Calculated properties

crystal  space group  system  functional  remark  result
Pt10SeS7  P1  -  HSE  -  calculated band gap 0.00 eV
RbLiWO4  I-4  neutral O vacancy, 28-atom cell, from the pure elements  rVV10  doubtful: it includes the strain energy of another functional's geometry  formation energy 4.93 eV
orthorhombic CdZn2Te3 (cadmium zinc telluride)  C2221, no. 20  Hg on the Zn site (site 2 of 2), 1 in 8  HSE  -  calculated widest gap near the Fermi level 1.661 eV; calculated gap between filled and empty levels 1.661 eV
HfZrS2Te2  P2/m  sheet, 1 layer  MS0  doubtful  work function 5.05 eV